Calculated properties

According to r2SCAN, a Ga dangling bond (backed by three N) near the interface of Si3N4 on the polar faces of GaN (0.6 Å into the GaN from interface 1, the Ga face, (0001), of GaN against Si3N4, total charge 0, reaction: Ga• + HF → Ga-F + H) (remark: one path at one site in one model; an end point may not be fully relaxed; not checked against measurements) has a ΔE_rxn (separated reactants → separated products) of 0.21 eV.